Simulation summary

Crystal & Case & Theory & Remark & Result \\
\hline
clean Ta(110) & surface Ta atom (bonded to H and 10 Ta; level with the adsorbate-free surface's top heavy atom; one of 2 alike) beside the adsorbed product of the step NH2* → NH* + H* (earlier: NH2 is adsorbed alone), coverage 0.81 per nm² & r²SCAN on r²SCAN+rVV10 geometries & the product may have lower forms & Bader effective charge of tantalum in the ground state 0.09 e; net Bader charge of the core-ionized tantalum atom, core-hole charge included -0.61 e; CLS_max − CLS_min for Ta 4f7/2 over like atoms (initial state) 0.10 eV \\
amorphous Al2O3 between TaN(001) electrodes & Ta atom (bonded to 1 O at 1.90 Å and 5 N at 2.11 to 2.29 Å; in the electrode's outer plane) in a stack & r2SCAN meta-GGA & one small model of the interface; the stack has a lower, rebuilt form & Bader atomic charge QB(Ta) in the electronic ground state 2.49 e \\